Computed values

SiC [F-43m], Nb on Si's site at the Si core of the 90° Shockley partial, Burgers vector 1/6⟨112⟩, line along ⟨110⟩, glide plane (111), core structure: glide set, with the double-period reconstruction, one defect per 12.3 Å of line by HSE06 on r2SCAN geometries (remark: the same calculation in r2SCAN missed its lab check in Si) => segregation energy to the dislocation for charge state +1, sign chosen so that positive means attraction 0.91 eV
Si [Fd-3m], interstitial Si at the perfect 60° dislocation, Burgers vector 1/2⟨110⟩, line along ⟨110⟩, glide plane (111), core structure: glide set, with a 5/7 ring and its core atoms paired along the line, one defect per 15.4 Å of line by DFT (r2SCAN) (remark: this method missed its lab check; the clean dislocation would itself be charged) => defect–dislocation binding energy at midgap E_F, q = 0 at the core and q = +2 in the bulk, positive for attraction 2.21 eV
GaAs [F-43m], As-core undissociated 60° dislocation with Cu on the Ga site,, Burgers vector 1/2⟨110⟩, line along ⟨110⟩, glide plane (111), core structure: glide set, with a 5/7 ring and a single period, one defect per 16.0 Å of line by DFT (r2SCAN) (remark: this method missed its lab check in Si) => dislocation binding energy for a Fermi level 0.16 eV above the valence band maximum, positive if attractive 1.10 eV, dislocation binding energy for a Fermi level 0.72 eV above the valence band maximum, positive if attractive 0.37 eV
InP [F-43m], Sb on P's site at the P core of the 30° Shockley partial, Burgers vector 1/6⟨112⟩, line along ⟨110⟩, glide plane (111), core structure: glide set, with its core atoms paired along the line, one defect per 16.7 Å of line by HSE06 on r2SCAN geometries (remark: the same calculation in r2SCAN missed its lab check in Si) => dislocation binding energy for a Fermi level 0.55 eV above the valence band maximum, positive if attractive 0.27 eV, dislocation binding energy for a Fermi level 1.29 eV above the valence band maximum, positive if attractive 0.31 eV
GaN [P63mc], Li substituting for Ga at an a-type threading edge dislocation (TED), Burgers vector 1/3⟨11-20⟩, line along [0001], glide plane (1-100), core structure: 5/7 ring, one defect per 10.4 Å of line by DFT (r2SCAN) (remark: this method missed its lab check in Si) => dislocation binding energy for a Fermi level 1.14 eV above the valence band maximum, positive if attractive 2.68 eV, dislocation binding energy for a Fermi level 1.99 eV above the valence band maximum, positive if attractive 0.98 eV
Au [Fm-3m], sulfur interstitial at the 60-degree dislocation with a 1/2⟨110⟩ Burgers vector, 1/2⟨110⟩(111) slip system, dislocation line along ⟨110⟩, one defect every 8.7 Å along the dislocation by r2SCAN on PBEsol geometries (remark: this method missed its lab check in other metals) => defect–dislocation binding energy, positive for attraction 1.50 eV
AlAs [F-43m], interstitial zinc at the 90° Shockley partial with an aluminum core, Burgers vector 1/6⟨112⟩, line along ⟨110⟩, glide plane (111), core structure: glide set, with the double-period reconstruction, one defect per 16.1 Å of line by HSE06 on r2SCAN geometries (remark: the same calculation in r2SCAN missed its lab check in Si; includes the potential of a charged line, which depends on the cell) => dislocation binding energy for a Fermi level 0.94 eV above the valence band maximum, positive if attractive 1.60 eV, dislocation binding energy for a Fermi level 1.68 eV above the valence band maximum, positive if attractive 1.24 eV